DFT results

Compound  System  Theory  Theoretical minimum direct band gap [eV]
BiSbTe3  freestanding sheet  GLLB-SC  1.645